{"formula": "Pd5Ba", "sg": "P6/mmm", "xc": "DFT-r2SCAN", "B0 [GPa]": 112}
{"formula": "Tb3PS2", "sg": "Immm", "xc": "DFT-r2SCAN", "B0 [GPa]": 97}
{"formula": "Cu7S3Cl4", "sg": "P3m1", "xc": "DFT-r2SCAN", "B0 [GPa]": 39}
{"formula": "Sn2Na2Rb2Sb2BrCl", "sg": "R3m", "xc": "DFT-r2SCAN", "B0 [GPa]": 22}
{"formula": "Mg12Sc2N3", "sg": "R-3m", "xc": "DFT-r2SCAN", "B0 [GPa]": 58}
{"formula": "Be4Au3Pd", "sg": "R3", "xc": "DFT-r2SCAN", "B0 [GPa]": 161}
{"formula": "Ta3CuO8", "sg": "P21/c", "xc": "DFT-r2SCAN", "B0 [GPa]": 131}
{"formula": "LiGe", "sg": "P2/m", "xc": "DFT-r2SCAN", "B0 [GPa]": 49}